Relaxed structures from a DFT study of Ge on As's site at the As core of the 30° Shockley partial in BAs (F-43m)

They can include metastable forms and reference structures, such as a clean host or a free molecule. Learned potentials proposed many of the starting structures, and made any amorphous part.

The defect in the dipole's cell (As287B288Ge), relaxed in r2SCAN:
576
Lattice="18.0959 -16.6167 0.8433 17.1672 16.6167 -0.6945 0 0 13.5337" pbc="T T T"
As 10.553 7.95 -0.268
B 12.528 8.636 -0.17
B 24.258 8.641 -0.213
B 14.577 3.106 -0.058
As 14.526 5.179 -0.115
As 20.397 5.179 -0.094
B 16.482 5.866 -0.093
B 22.336 5.876 -0.139
As 16.464 7.939 -0.107
As 22.317 7.939 -0.149
B 18.419 8.625 -0.102
As 12.546 10.72 -0.149
As 18.426 10.698 -0.079
B 14.522 11.399 -0.088
B 20.377 11.385 -0.098
As 18.508 2.414 -0.021
B 20.443 3.11 -0.047
As 14.572 13.475 -0.019
As 20.408 13.458 -0.042
B 16.546 14.168 0.004
As 16.662 -0.351 0.088
B 12.801 0.331 0.076
B 18.593 0.341 0.067
B 22.656 -2.407 0.224
As 10.904 -0.374 0.155
B 10.933 -2.464 0.256
As 24.711 -5.854 0.379
B 9.055 -5.299 0.398
As 9.042 -3.278 0.401
As 26.688 -3.018 0.421
As 7.09 -5.932 0.498
B 26.683 -5.13 0.471
B 5.181 -2.468 0.61
B 28.708 -2.374 0.772
As 5.237 -0.362 0.751
B 3.344 0.349 0.823
As 34.775 -0.354 0.97
B 32.858 0.353 1.018
As 3.549 2.432 1.007
B 5.555 3.111 1.083
As 28.854 -0.296 1.155
As 5.596 5.189 1.157
B 29.116 3.185 1.296
As 29.14 5.234 1.324
B 7.582 5.855 1.319
B 25.252 5.914 1.443
As 25.239 7.962 1.449
B 9.566 8.661 1.389
As 9.656 2.362 1.5
As 27.182 2.522 1.487
As 11.567 5.175 1.494
As 23.321 5.195 1.539
As 13.517 7.948 1.538
As 21.434 2.422 1.645
B 11.607 3.1 1.562
B 23.36 3.128 1.582
As 17.468 5.175 1.609
B 13.53 5.87 1.557
B 19.415 5.864 1.598
As 19.394 7.932 1.585
B 15.482 8.632 1.581
B 21.34 8.62 1.555
As 15.494 10.708 1.606
As 21.34 10.681 1.574
B 17.457 11.394 1.622
B 21.533 0.349 1.728
As 15.573 2.412 1.661
B 17.518 3.104 1.659
As 17.5 13.469 1.685
B 19.457 14.163 1.674
B 17.751 -13.475 1.844
Ge 8.096 -0.559 1.787
As 13.748 -0.359 1.803
As 19.6 -0.348 1.761
As 25.398 -0.295 1.752
B 9.907 0.322 1.805
B 15.678 0.34 1.771
As 15.794 -14.172 1.856
As 17.8 -11.402 1.908
B 19.762 -10.713 1.925
B 15.867 -7.944 1.946
As 15.85 -5.875 1.934
B 17.798 -5.184 1.923
As 11.908 -3.139 1.947
As 17.752 -3.113 1.873
B 13.836 -2.432 1.886
B 19.697 -2.421 1.87
B 13.916 -10.698 1.959
As 13.92 -8.635 1.977
As 19.781 -8.637 1.95
B 21.745 -7.95 1.992
As 21.738 -5.87 1.974
B 11.945 -5.208 1.99
B 23.701 -5.173 2.036
As 23.668 -3.093 1.965
B 25.62 -2.358 2.021
As 25.695 -8.662 2.139
B 10.025 -7.979 2.078
As 10.014 -5.93 2.084
B 8.068 -2.576 2.083
As 27.678 -5.855 2.207
B 6.111 -5.255 2.213
As 6.137 -3.205 2.248
B 27.167 0.57 2.174
B 29.664 -5.193 2.374
As 29.706 -3.112 2.45
B 6.339 0.322 2.425
B 31.709 -2.44 2.523
As 2.385 -0.359 2.5
B 0.466 0.349 2.549
As 31.904 -0.354 2.694
B 30.026 0.349 2.777
As 6.548 2.382 2.772
As 30.082 2.453 2.929
B 28.17 5.922 3.036
B 8.573 3.028 3.088
B 26.209 3.286 3.139
As 8.578 5.136 3.056
As 26.208 5.291 3.132
B 10.553 5.854 3.15
As 10.553 7.952 3.117
B 22.343 5.874 3.244
As 22.32 7.937 3.234
B 12.527 8.638 3.215
B 24.266 8.628 3.171
As 12.543 10.724 3.238
As 12.618 2.401 3.303
As 24.326 2.458 3.278
B 14.571 3.102 3.328
B 20.45 3.107 3.335
As 14.523 5.177 3.269
As 20.402 5.177 3.288
B 16.48 5.865 3.291
As 16.463 7.939 3.276
B 18.419 8.626 3.281
As 18.427 10.699 3.303
B 14.519 11.4 3.3
B 20.381 11.386 3.283
As 20.419 13.461 3.336
B 18.615 0.342 3.446
B 24.362 0.368 3.39
As 18.514 2.414 3.362
As 14.565 13.477 3.372
B 16.538 14.168 3.394
As 18.704 -14.176 3.526
B 20.68 -13.479 3.548
As 10.81 -0.386 3.541
As 16.681 -0.35 3.467
As 22.477 -0.337 3.459
B 12.744 0.33 3.486
B 14.849 -13.465 3.574
As 14.882 -11.395 3.63
As 20.735 -11.405 3.618
B 16.832 -10.707 3.61
As 16.844 -8.635 3.634
B 18.798 -7.946 3.638
As 18.785 -5.874 3.625
B 14.87 -5.189 3.626
B 20.74 -5.185 3.646
As 14.826 -3.12 3.579
As 20.695 -3.112 3.588
B 10.922 -2.455 3.642
B 16.763 -2.423 3.553
B 22.642 -2.407 3.611
B 22.711 -10.723 3.679
As 11.005 -8.65 3.745
As 22.734 -8.639 3.701
B 12.945 -7.95 3.681
As 12.93 -5.887 3.67
B 24.708 -7.952 3.796
As 24.713 -5.855 3.762
B 9.032 -5.241 3.796
As 9.01 -3.178 3.777
As 26.703 -3.032 3.798
As 7.089 -5.931 3.88
B 26.689 -5.137 3.851
B 5.205 -2.474 3.981
B 27.229 0.565 3.999
B 28.736 -2.392 4.134
As 5.332 -0.383 4.092
B 3.407 0.34 4.188
As 34.749 -0.354 4.379
As 28.987 -0.319 4.417
B 32.826 0.352 4.431
As 3.56 2.428 4.383
B 5.558 3.112 4.453
As 5.598 5.19 4.537
B 29.135 3.192 4.646
As 27.214 2.514 4.718
As 29.147 5.237 4.697
B 7.583 5.854 4.7
B 9.565 8.663 4.775
As 9.619 2.354 4.884
B 11.593 3.081 4.948
As 11.557 5.164 4.878
As 23.319 5.196 4.932
B 13.524 5.862 4.94
B 25.251 5.915 4.856
As 13.514 7.942 4.921
As 25.239 7.963 4.853
B 21.341 8.62 4.938
As 25.525 -0.28 5.012
As 15.578 2.413 5.041
As 21.43 2.422 5.037
B 17.521 3.105 5.04
B 23.355 3.13 4.974
As 17.47 5.176 4.99
B 19.416 5.865 4.979
As 19.394 7.933 4.968
B 15.481 8.627 4.964
As 15.495 10.703 4.988
As 21.338 10.682 4.958
B 17.458 11.392 5.004
B 15.691 0.341 5.142
B 21.514 0.349 5.137
As 17.503 13.467 5.065
B 19.462 14.162 5.052
As 15.786 -14.173 5.247
B 17.746 -13.474 5.234
As 13.768 -0.359 5.168
As 19.59 -0.348 5.164
B 9.799 0.299 5.239
As 17.798 -11.401 5.293
B 13.919 -10.695 5.338
B 19.761 -10.711 5.31
As 19.781 -8.634 5.334
B 15.868 -7.944 5.33
As 15.851 -5.875 5.319
B 17.797 -5.185 5.308
As 11.914 -3.141 5.322
As 17.751 -3.113 5.259
As 23.681 -3.081 5.343
B 13.841 -2.433 5.264
B 19.694 -2.421 5.258
As 13.922 -8.633 5.36
B 21.746 -7.946 5.377
As 10.018 -5.937 5.45
As 21.742 -5.866 5.357
B 11.948 -5.21 5.369
B 23.708 -5.166 5.417
B 25.646 -2.345 5.385
As 25.695 -8.662 5.522
B 10.026 -7.984 5.453
B 8.045 -2.566 5.538
As 27.674 -5.852 5.594
B 6.113 -5.257 5.599
As 6.115 -3.206 5.644
B 29.657 -5.187 5.764
As 29.693 -3.102 5.845
B 6.227 0.333 5.845
B 31.69 -2.433 5.915
As 8.033 -0.56 5.899
As 2.409 -0.36 5.862
B 0.493 0.35 5.917
As 31.806 -0.341 6.11
B 29.856 0.383 6.199
As 6.528 2.397 6.16
As 30.032 2.465 6.319
As 8.573 5.139 6.442
B 28.176 5.908 6.418
B 8.567 3.032 6.479
B 26.27 3.117 6.511
As 26.242 5.2 6.509
B 10.551 5.852 6.534
As 10.553 7.95 6.499
B 22.337 5.876 6.628
As 22.318 7.939 6.618
B 12.527 8.635 6.597
B 24.258 8.639 6.554
As 12.545 10.72 6.618
B 24.513 0.38 6.739
As 12.627 2.403 6.683
As 18.508 2.414 6.746
As 24.349 2.44 6.653
B 14.577 3.105 6.709
B 20.444 3.11 6.72
As 14.525 5.178 6.652
As 20.397 5.179 6.673
B 16.481 5.865 6.674
As 16.463 7.938 6.66
B 18.419 8.625 6.664
As 18.425 10.697 6.688
B 14.521 11.398 6.679
B 20.377 11.384 6.668
As 14.571 13.474 6.748
As 20.403 13.456 6.724
As 22.559 -0.337 6.819
B 12.799 0.332 6.843
B 18.594 0.341 6.834
B 16.545 14.168 6.771
As 18.713 -14.176 6.905
B 20.687 -13.479 6.927
B 16.758 -2.424 6.938
As 10.902 -0.385 6.914
As 16.665 -0.351 6.855
B 14.826 -13.471 6.962
As 14.873 -11.398 7.015
As 20.738 -11.405 6.998
B 16.828 -10.709 6.994
As 16.843 -8.636 7.018
B 18.798 -7.946 7.022
As 18.787 -5.872 7.008
B 14.866 -5.19 7.011
B 20.744 -5.182 7.029
As 14.821 -3.12 6.964
As 20.702 -3.107 6.97
B 10.939 -2.471 7.021
B 22.656 -2.407 6.99
B 22.714 -10.724 7.062
As 11 -8.653 7.129
As 22.734 -8.64 7.084
B 12.943 -7.953 7.064
As 12.925 -5.889 7.055
As 24.711 -5.853 7.146
B 24.708 -7.951 7.18
B 9.053 -5.302 7.167
B 26.683 -5.13 7.238
As 9.05 -3.28 7.16
As 26.688 -3.018 7.188
As 7.089 -5.934 7.263
B 5.176 -2.473 7.371
B 28.708 -2.375 7.539
As 5.228 -0.37 7.506
B 3.341 0.352 7.593
As 34.771 -0.354 7.737
B 32.855 0.353 7.785
As 3.547 2.435 7.774
B 5.554 3.11 7.849
As 28.854 -0.296 7.922
As 5.596 5.19 7.924
B 29.116 3.184 8.063
As 29.14 5.233 8.091
B 7.581 5.855 8.087
B 25.253 5.913 8.21
As 25.239 7.962 8.217
B 9.566 8.661 8.156
As 9.647 2.364 8.265
As 27.182 2.522 8.254
B 11.607 3.09 8.331
B 23.361 3.128 8.349
As 11.563 5.17 8.261
As 23.322 5.195 8.306
B 13.528 5.866 8.324
As 13.515 7.945 8.305
B 15.481 8.63 8.347
B 21.342 8.622 8.322
As 21.342 10.686 8.341
As 15.574 2.413 8.427
As 21.435 2.422 8.412
B 17.519 3.104 8.425
As 17.469 5.176 8.375
B 19.416 5.865 8.364
As 19.395 7.934 8.352
As 15.494 10.706 8.373
B 17.456 11.393 8.389
B 19.456 14.163 8.442
As 8.092 -0.564 8.511
As 19.602 -0.348 8.528
As 25.398 -0.295 8.519
B 15.678 0.341 8.536
B 21.534 0.349 8.495
As 17.498 13.468 8.452
As 15.793 -14.172 8.623
B 17.75 -13.474 8.612
As 17.752 -3.113 8.64
B 19.698 -2.421 8.637
As 13.747 -0.36 8.57
B 9.905 0.311 8.574
As 17.799 -11.401 8.675
B 13.916 -10.698 8.726
B 19.762 -10.712 8.692
As 13.921 -8.635 8.744
As 19.78 -8.636 8.718
B 15.867 -7.945 8.713
As 15.851 -5.876 8.702
As 21.738 -5.87 8.742
B 17.798 -5.185 8.69
As 11.911 -3.141 8.717
As 23.668 -3.093 8.732
B 13.838 -2.433 8.652
B 10.025 -7.98 8.844
B 21.745 -7.949 8.76
B 11.946 -5.21 8.757
B 23.701 -5.173 8.803
B 8.07 -2.57 8.844
B 25.62 -2.358 8.788
As 25.695 -8.662 8.906
As 10.015 -5.931 8.851
B 27.167 0.57 8.941
As 27.678 -5.855 8.974
B 6.118 -5.252 8.979
As 6.129 -3.198 9.016
B 29.663 -5.193 9.141
As 29.706 -3.113 9.217
B 6.344 0.315 9.178
B 31.709 -2.44 9.291
As 2.382 -0.359 9.267
B 0.463 0.35 9.315
As 31.903 -0.355 9.462
B 30.025 0.349 9.545
As 6.556 2.384 9.536
As 30.082 2.452 9.696
As 8.578 5.136 9.824
B 28.17 5.922 9.803
B 8.58 3.026 9.863
B 26.209 3.286 9.906
As 26.208 5.291 9.899
B 10.554 5.853 9.918
As 10.553 7.951 9.883
B 24.266 8.63 9.937
As 24.326 2.458 10.045
As 14.523 5.176 10.036
B 22.343 5.875 10.01
As 16.463 7.939 10.043
As 22.321 7.938 10.001
B 12.527 8.638 9.982
B 18.419 8.626 10.047
As 12.542 10.724 10.005
As 12.618 2.401 10.072
As 18.514 2.414 10.128
B 14.572 3.102 10.095
B 20.451 3.108 10.102
As 20.402 5.178 10.055
B 16.48 5.865 10.057
As 18.428 10.699 10.07
B 14.519 11.4 10.067
B 20.382 11.387 10.051
As 14.565 13.476 10.139
As 20.418 13.461 10.104
As 16.682 -0.35 10.233
As 22.477 -0.336 10.226
B 12.74 0.33 10.246
B 18.615 0.342 10.212
B 24.362 0.368 10.157
B 16.538 14.168 10.161
As 18.703 -14.176 10.293
B 14.849 -13.465 10.341
B 20.679 -13.478 10.317
As 14.826 -3.12 10.347
B 16.762 -2.423 10.319
As 10.806 -0.389 10.324
As 14.882 -11.395 10.397
As 20.735 -11.404 10.385
B 16.832 -10.707 10.377
B 22.712 -10.724 10.447
As 16.844 -8.635 10.401
B 12.945 -7.95 10.447
B 18.798 -7.946 10.405
As 12.93 -5.887 10.438
As 18.785 -5.874 10.392
B 14.87 -5.189 10.393
B 20.74 -5.185 10.413
As 20.695 -3.112 10.355
B 10.924 -2.457 10.408
B 22.642 -2.407 10.378
As 11.005 -8.651 10.511
As 22.734 -8.64 10.468
As 24.713 -5.855 10.529
B 24.708 -7.952 10.564
As 7.089 -5.929 10.649
B 9.03 -5.236 10.554
B 26.689 -5.137 10.618
As 9.01 -3.17 10.559
As 26.703 -3.032 10.565
B 5.206 -2.474 10.755
B 27.228 0.565 10.766
B 28.736 -2.392 10.901
As 5.339 -0.386 10.869
B 3.411 0.341 10.944
As 34.749 -0.354 11.146
As 3.561 2.427 11.15
As 28.986 -0.319 11.184
B 32.826 0.352 11.198
B 5.561 3.102 11.226
As 5.601 5.185 11.303
B 29.135 3.193 11.413
As 27.214 2.514 11.485
As 29.146 5.238 11.464
B 7.584 5.853 11.469
B 9.565 8.662 11.542
As 11.558 5.164 11.646
B 25.251 5.916 11.622
As 25.239 7.964 11.62
As 9.623 2.349 11.658
B 11.593 3.081 11.717
B 23.355 3.13 11.74
As 23.319 5.197 11.699
B 13.525 5.862 11.707
B 19.416 5.865 11.746
As 13.515 7.942 11.688
As 19.395 7.933 11.735
B 15.481 8.628 11.73
B 21.341 8.621 11.705
As 21.34 10.684 11.726
As 25.525 -0.28 11.779
As 15.577 2.413 11.808
As 21.43 2.422 11.804
B 17.521 3.105 11.807
As 17.47 5.176 11.757
As 15.496 10.704 11.755
B 17.459 11.392 11.771
As 17.505 13.467 11.832
B 19.463 14.162 11.821
As 13.765 -0.358 11.934
As 19.589 -0.348 11.93
B 15.689 0.341 11.905
B 21.513 0.349 11.904
As 15.786 -14.173 12.014
B 17.746 -13.474 12.001
As 17.75 -3.113 12.026
B 13.839 -2.432 12.03
B 19.694 -2.421 12.024
B 9.796 0.294 12.013
As 17.797 -11.401 12.06
B 13.919 -10.695 12.105
B 19.761 -10.711 12.077
As 13.922 -8.633 12.127
As 19.781 -8.635 12.101
B 15.868 -7.943 12.097
B 21.746 -7.946 12.144
As 15.85 -5.875 12.086
As 21.742 -5.866 12.124
B 11.947 -5.209 12.135
B 17.797 -5.184 12.075
As 11.911 -3.139 12.095
As 23.681 -3.081 12.11
B 10.025 -7.981 12.216
As 10.016 -5.933 12.215
B 23.708 -5.166 12.184
B 25.646 -2.345 12.151
As 25.696 -8.663 12.289
B 8.048 -2.554 12.31
As 27.674 -5.853 12.36
B 6.113 -5.253 12.367
As 6.121 -3.201 12.417
B 29.657 -5.187 12.531
As 29.694 -3.102 12.612
As 2.415 -0.36 12.628
B 6.237 0.327 12.611
B 31.69 -2.433 12.682
As 8.044 -0.555 12.726
B 0.496 0.35 12.68
As 31.807 -0.341 12.876
As 6.533 2.389 12.931
B 29.856 0.383 12.966
As 30.033 2.465 13.086
As 8.575 5.136 13.21
B 28.176 5.91 13.184
B 8.572 3.03 13.253
B 26.27 3.117 13.278
As 26.242 5.201 13.275
B 10.552 5.853 13.302
As 24.349 2.441 13.42
B 24.512 0.38 13.505
As 12.628 2.403 13.452
As 22.559 -0.337 13.586
As 18.715 -14.176 13.671
B 14.826 -13.471 13.729
B 20.688 -13.48 13.695
As 14.819 -3.119 13.731
As 20.702 -3.107 13.736
B 16.756 -2.423 13.704
As 14.873 -11.398 13.782
As 20.739 -11.406 13.765
B 16.828 -10.709 13.761
B 22.714 -10.726 13.828
As 16.842 -8.636 13.785
As 22.735 -8.641 13.85
B 12.942 -7.952 13.831
B 18.798 -7.946 13.788
As 12.924 -5.887 13.822
As 18.787 -5.872 13.775
B 14.865 -5.189 13.777
B 20.743 -5.182 13.796
As 10.998 -8.65 13.895
B 24.708 -7.952 13.947
